Q: What does HSE06 ΔSCF on r²SCAN+rVV10 geometries give for a surface Hf atom (bonded to 5 O, and to N of the adsorbate; 0.6 Å below the adsorbate-free surface's top heavy atom; one of 2 alike) beside intact adsorbed Hf(NMe2)4 on bare monoclinic HfO2(001) (coverage 0.95 per nm²) (remark: its lab check passed, but had no case like this; the surface is metastable, as it has a lower form; partly dissociated, with a bond stretched by over 18%; includes a rearrangement of the slab; less sure for a transition metal in a compound)?
A: The hafnium 4f7/2 core-electron binding energy shift (ΔCEBE) from the same level in the substrate is -0.35 eV.